Computed values

| Compound | Symmetry | Method | Result |
|---|---|---|---|
| TbCo2Si2 | I4/mmm, no. 139 | r2SCAN | Bader volume averaged over Tb sites 15.5 Å3; Bader volume averaged over Co sites 13.6 Å3; Bader volume averaged over Si sites 14.8 Å3 |
| C16H10AuN6NaS6 | P21/c, no. 14 | r²SCAN+rVV10 | Bader volume averaged over Na sites 8.4 Å3; Bader volume averaged over Au sites 22.5 Å3; Bader volume averaged over C sites 10.0 Å3; Bader volume averaged over N sites 18.3 Å3; Bader volume averaged over H sites 6.4 Å3; Bader volume averaged over S sites 26.6 Å3 |